| compound | space group | case | functional | remark | result |
|---|---|---|---|---|---|
| LaO<sub>9</sub>Sc<sub>3</sub>Y<sub>2</sub> | P1 | hafnium substitutional on yttrium (Hf<sub>Y</sub>) (site 1 of 2), 1 in 4 | r²SCAN | - | lattice constant a 3.323 Å; b-axis length 7.083 Å; c lattice constant 8.469 Å; ΔV<sub>atom</sub>/V<sub>atom</sub> -1.266 % |
| Nb<sub>5</sub>Se<sub>4</sub> | I4/m | (110) facet, 20.9 Å film | HSE03 | - | density of states N(E) averaged over approximately E<sub>F</sub> ± 0.2 eV 0.401 states/eV per atom |
| Cd<sub>5</sub>S<sub>2</sub>Se<sub>3</sub>TeZn | Pm | - | PET-MAD-S 1.6 (machine-learned potential) | - | volume 27.4 Å³/atom |
| WZnAl2 | I4/mmm | Ge substituting for Al, 1 in 18 | HSE | - | density of states N(E) averaged over approximately E<sub>F</sub> ± 0.4 eV 0.079 states/eV per atom |
| Lu2Sc2Cu4O4Se3S | I4mm | - | SevenNet-0 (machine-learned potential) | - | maximum phonon frequency at Γ (simulation cell) 579.7 cm⁻¹ |
| BC<sub>4</sub>KN<sub>4</sub> | I4<sub>1</sub>/a | neutral native carbon interstitial (C<sub>i</sub>), 40-atom cell | LAK | - | theoretical largest eigenvalue gap in the neighborhood of the Fermi level 2.883 eV; theoretical energy gap between occupied and unoccupied states 2.883 eV |
| Ca3SnSe4 | P4/mmm | (110) surface, 14.7 Å film | r²SCAN | - | surface formation energy 0.39 J/m2 |
| Cr<sub>3</sub>Cu<sub>2</sub>S<sub>8</sub>Ta | R-3m | cadmium substitutional on chromium (Cd<sub>Cr</sub>), 1 in 6 | HISS | not the ground state | net magnetic moment of the simulation cell (spin only) 14.11 μB; maximum atom-resolved spin moment 3.025 μB |
| AlC<sub>2</sub>Mn<sub>4</sub>Sn | P-6m2 | (11-20) facet, 7.3 Å film | GGA-PBEsol | not the ground state | surface formation energy 1.92 J/m2 |
| Cs<sub>2</sub>In<sub>3</sub> | I4/mmm | - | HSE | doubtful: the k-mesh, or the interpolation on it, may be too coarse | theoretical energy band gap 0.15 eV |
| BiNSTh<sub>2</sub> | I-4m2 | - | OFR2 | - | volume 24.6 Å³/atom |
| Ge<sub>2</sub>HfTa<sub>2</sub>Zr | I4mm | vanadium substitutional on tantalum, 1 in 10 | r²SCAN | - | energy of substitution -0.19 eV |